Simulation summary

| Formula | Space group | Theory | Remark | Result |
|---|---|---|---|---|
| HfSeI2 | C2/m | PBE | or more | heaviest principal electron mass 50 m_0; m_h* along the heaviest direction 50 m_0 |
| BiI2Br | Imm2 | r2SCAN | or more | heaviest principal electron mass 50 m_0 |